Computed values

Mg2GeZnO4 in P4mm, No. 99 was studied in MACE-MPA-0 (machine-learned potential), where its volume equals 12.1 Å³/atom.